| Compound | Symmetry | Theory | avg. NN distance at the Hf site (14 neighbors) [Å] |
|---|---|---|---|
| HfNb5 | P2/m | PBE | 3.109 |
| monoclinic Ge₂HfNiSi₂ | C2 | PBEsol | 2.893 |